At the PBE0 level, MgAl2O4 spinel (space group Fd-3m) shows a net magnetization of 0.00 μB per atom.
According to DFT-r2SCAN, Y2Ru2Al (space group Immm) has a net magnetization of 0.00 μB per atom.
At the r2SCAN+U level, SnVO4 (space group I4_1md) shows a net magnetization of 0.00 μB per atom.
At the r2SCAN+U level, CrGeSbO6 (space group P4_2nm) shows a net magnetization of 0.00 μB per atom.
At the r2SCAN+U level, ErCrF6 (space group P312) (remark: 4f moments left out; the magnetic order is undecided) shows a net magnetization of 0.38 μB per atom.
At the r2SCAN+rVV10 level, Cs4Ga2Se5 (space group P-1) shows a net magnetization of 0.00 μB per atom.
According to DFT-r2SCAN, Rb2Sb4S7 (space group P2_1/c) has a net magnetization of 0.00 μB per atom.
According to DFT-r2SCAN, ZnS2O6F2 (space group P-3) has a net magnetization of 0.00 μB per atom.
According to HSEsol, Ag16Be8HfSi7Te32 (space group I-4) has a net magnetization of 0.00 μB per atom.
According to DFT-r2SCAN, Cu7TlP16 (space group P1) has a net magnetization of 0.00 μB per atom.
At the DFT-r2SCAN level, BaTi3Nb4O17 (space group Cmcm) shows a net magnetization of 0.00 μB per atom.
At the r2SCAN+rVV10 level, TiPd5Si (space group P4/mmm) (remark: the magnetic order is undecided) shows a net magnetization of 0.02 μB per atom.
According to DFT-r2SCAN, Ti11B24As (space group R-3m) has a net magnetization of 0.00 μB per atom.
At the DFT-HSE06 level, Pb2Lu2O7 (space group Fd-3m) shows a net magnetization of 0.00 μB per atom.
At the DFT-PBEsol level, Pa15SbN16 (space group Im-3m) shows a net magnetization of 0.00 μB per atom.
At the r2SCAN+rVV10 level, CdZn3Ge4N8 (space group P1) shows a net magnetization of 0.00 μB per atom.
At the vdW-DF3-opt2 level, 1T-Nb2CS2 shows a net magnetization of 0.00 μB per atom.
At the DFT-r2SCAN level, Ta4C5 (space group I4/m) (remark: the magnetic order is undecided) shows a net magnetization of 0.00 μB per atom.
According to DFT-r2SCAN, MnCo8 (space group I4/mmm) has a net magnetization of 2.00 μB per atom.
At the DFT-HSE06 level, K3Ag3As2 (space group R-3m) shows a net magnetization of 0.00 μB per atom.
According to rev-vdW-DF2, Nb3Se2 (space group P-3m1) has a net magnetization of 0.00 μB per atom.
At the DFT-r2SCAN level, Tm2Ni12As7 (space group P-6) (remark: 4f moments left out) shows a net magnetization of 0.00 μB per atom.
According to DFT-HSE06, Lu2Mo4O15 (space group P2_1/c) has a net magnetization of 0.00 μB per atom.
At the DFT-HSE06 level, Ca3Cu12RhSn16O48 (space group P1) (remark: the magnetic order is undecided) shows a net magnetization of 0.11 μB per atom.